Computed values

| formula | symmetry | method | result |
|---|---|---|---|
| monoclinic CuBiBaF7 | P21/c | r2SCAN | heat of formation -2.85 eV/atom |
| rhombohedral Si2OI6 | R-3 | r2SCAN | shear modulus 1 GPa; Young's modulus 3 GPa |